Computed values

Crystal, Space group, Case, Functional, Result
LiGaCl4, C2/m, +1.5% uniaxial strain along [010], PBE+D3(BJ), atomic volume 21.2 Å³ per atom
tetragonal HfSnO4, P4/mmm, at a pressure of 8 GPa, PET-OMat-S+D3(BJ) (machine-learned potential), atomic volume 10.6 Å³ per atom
Cu2WS2Se2, -, "2D form, +1.6% in-plane biaxial strain", LDA, electron band mass 1.07 m_0
cubic perovskite barium titanate, -, (001)-plane biaxial strain: +1%, rigid-ion Morse (force field), strain energy 1.611 meV atom⁻¹; avg. in-plane stress (+ = tension) 1.986 GPa
Mg2SiSe6S, -, 2D form, GLLB-SC, electron band mass 0.41 m_0
hexagonal AlBN2, P-6m2, -, LDA, atomic volume 10.7 Å³ per atom
cubic LaYTi2O6, Fm-3m, -, PBE, "near-Fermi-level density of states (DOS, window half-width ≈ 0.2 eV) 0.405 states/eV per atom"
monoclinic InScN2, Cm, -, PBEsol, εs 12.9